Computed values

FeCrO$_{3}$ (Pnma, orthorhombic) by r2SCAN+U -> largest atomic moment 3.70 μB, magnetisation 0.00 T, lead of parallel spins over the best other order -152 meV per magnetic atom
Na$_{4}$WSe$_{4}$S (P2$_{1}$2$_{1}$2$_{1}$, orthorhombic) by r²SCAN -> computed least direct gap 1.34 eV
ScTa$_{3}$Fe$_{7}$Ni (P3m1, trigonal), double counting: fixed, bands: pbesol, kelvin: 600 by PBEsol+DMFT at 600 K with a fixed double counting, paramagnetic -> paramagnet's gap by DMFT 0.0 eV, mass enhancement by DMFT 1.95, electronic heat capacity coefficient γ by DMFT, per formula unit 98.1 mJ/(mol K²), paramagnet's largest lasting local moment along one axis by DMFT 0.90 μB, largest instantaneous local moment along one axis by DMFT 2.01 μB
Ti$_{6}$CN$_{2}$ (P4$_{2}$/mnm, tetragonal) by PBEsol+DMFT at 600 K with a fixed double counting -> magnetic ions' share of the states at the poorer edge of the gap by DMFT, taken as 0 if there is no gap or a wide band sets it 0.00 %
BaHgSnTe$_{4}$ (P4/nbm, tetragonal) by G0W0 with spin-orbit coupling -> computed band gap 1.17 eV
HfTi$_{5}$Cr$_{6}$Ge$_{6}$(110) (Amm2, orthorhombic) by r²SCAN -> work function 3.64 eV
NbGe$_{2}$ (P6$_{2}$22, hexagonal), reaction: uptake_N2 by the RPA on a reaction (on r2SCAN's orbitals) -> energy given off on taking up N2 by the RPA 2.61 eV per molecule
Cu$_{4}$ZnMn$_{2}$O$_{8}$Te (C2/m, monoclinic) by r2SCAN+U -> shear modulus 32 GPa, Young's modulus 87 GPa
KAl$_{5}$P$_{4}$Te$_{2}$ (I-4m2, tetragonal) by r²SCAN -> bulk modulus 56 GPa
Mn$_{2}$NF (Cmmm, orthorhombic) by r²SCAN -> energy of formation -1.34 eV/atom
CaNF (C2/m) by r²SCAN -> volume 13.7 Å³/atom
Ti$_{2}$ON$_{2}$ (P1, triclinic) by HSE -> net moment 0.00 μB/atom